Computed values

## Y-Cu-Au compound Y2Cu2Au (space group #12)
r2SCAN results
absorption cross section per particle volume (C_abs/V) for a small sphere immersed in water, 400 to 700 nm: 27 μm²/μm³
absorption cross section per particle volume (C_abs/V) for a small sphere immersed in water, 700 to 1350 nm: 4.8 μm²/μm³

## Pa-Pd-Cu compound PaPdCu4 (space group #216)
r2SCAN results
absorption cross section per particle volume (C_abs/V) for a small sphere immersed in water, 400 to 700 nm: 11 μm²/μm³
absorption cross section per particle volume (C_abs/V) for a small sphere immersed in water, 700 to 1350 nm: 5.1 μm²/μm³

## Pt-Al compound Pt2Al3 (space group #164)
r2SCAN results
absorption cross section per particle volume (C_abs/V) for a small sphere immersed in water, 400 to 700 nm: 16 μm²/μm³
absorption cross section per particle volume (C_abs/V) for a small sphere immersed in water, 700 to 1350 nm: 9.4 μm²/μm³

## scandium iron germanide ScFe2Ge2 (space group #139)
r2SCAN results
absorption cross section per particle volume (C_abs/V) for a small sphere immersed in water, 400 to 700 nm: 17 μm²/μm³
absorption cross section per particle volume (C_abs/V) for a small sphere immersed in water, 700 to 1350 nm: 5.5 μm²/μm³

## WPd2Cu (space group R3m)
r2SCAN results
absorption cross section per particle volume (C_abs/V) for a small sphere immersed in water, 400 to 700 nm: 13 μm²/μm³
absorption cross section per particle volume (C_abs/V) for a small sphere immersed in water, 700 to 1350 nm: 3.8 μm²/μm³

## Ti6CP2 (space group #12)
r2SCAN results
absorption cross section per particle volume (C_abs/V) for a small sphere immersed in water, 400 to 700 nm: 14 μm²/μm³
absorption cross section per particle volume (C_abs/V) for a small sphere immersed in water, 700 to 1350 nm: 5.1 μm²/μm³

## vanadium tungsten boride VWB2 (space group #38)
r2SCAN results
absorption cross section per particle volume (C_abs/V) for a small sphere immersed in water, 400 to 700 nm: 15 μm²/μm³
absorption cross section per particle volume (C_abs/V) for a small sphere immersed in water, 700 to 1350 nm: 5.1 μm²/μm³

## La-Ga compound La3Ga2 (space group #127)
r2SCAN results
absorption cross section per particle volume (C_abs/V) for a small sphere immersed in water, 400 to 700 nm: 22 μm²/μm³
absorption cross section per particle volume (C_abs/V) for a small sphere immersed in water, 700 to 1350 nm: 5.2 μm²/μm³

## La-Rh-Pt-Sn compound LaRhPtSn2 (space group #129)
r2SCAN results
absorption cross section per particle volume (C_abs/V) for a small sphere immersed in water, 400 to 700 nm: 19 μm²/μm³
absorption cross section per particle volume (C_abs/V) for a small sphere immersed in water, 700 to 1350 nm: 6.4 μm²/μm³

## Lu-Ru-Rh compound Lu2RuRh (space group #225)
r2SCAN results
absorption cross section per particle volume (C_abs/V) for a small sphere immersed in water, 400 to 700 nm: 24 μm²/μm³
absorption cross section per particle volume (C_abs/V) for a small sphere immersed in water, 700 to 1350 nm: 6.4 μm²/μm³

## Sr-Pd-In compound SrPd3In2 (space group #191)
r2SCAN results
absorption cross section per particle volume (C_abs/V) for a small sphere immersed in water, 400 to 700 nm: 26 μm²/μm³
absorption cross section per particle volume (C_abs/V) for a small sphere immersed in water, 700 to 1350 nm: 5.0 μm²/μm³

## IrIn4S2 (space group C2/m)
r2SCAN+rVV10 results
absorption cross section per particle volume (C_abs/V) for a small sphere immersed in water, 400 to 700 nm: 14 μm²/μm³
absorption cross section per particle volume (C_abs/V) for a small sphere immersed in water, 700 to 1350 nm: 6.8 μm²/μm³

## palladium copper silicide PdCuSi (space group #129)
r2SCAN results
absorption cross section per particle volume (C_abs/V) for a small sphere immersed in water, 400 to 700 nm: 23 μm²/μm³
absorption cross section per particle volume (C_abs/V) for a small sphere immersed in water, 700 to 1350 nm: 4.5 μm²/μm³

## Ca2Y3Pt2 (space group C2/m)
r2SCAN results
absorption cross section per particle volume (C_abs/V) for a small sphere immersed in water, 400 to 700 nm: 30 μm²/μm³
absorption cross section per particle volume (C_abs/V) for a small sphere immersed in water, 700 to 1350 nm: 6.3 μm²/μm³

## VAsP (space group #12)
r2SCAN results
absorption cross section per particle volume (C_abs/V) for a small sphere immersed in water, 400 to 700 nm: 6.3 μm²/μm³
absorption cross section per particle volume (C_abs/V) for a small sphere immersed in water, 700 to 1350 nm: 2.6 μm²/μm³

## Ba2Sn6Bi (space group P-3m1)
r2SCAN results
absorption cross section per particle volume (C_abs/V) for a small sphere immersed in water, 400 to 700 nm: 15 μm²/μm³
absorption cross section per particle volume (C_abs/V) for a small sphere immersed in water, 700 to 1350 nm: 3.9 μm²/μm³